{"compound": "Ge2NCl", "space_group": "Pmn21", "method": "HSE06@PBE", "computed lowest direct bandgap [eV]": 1.534}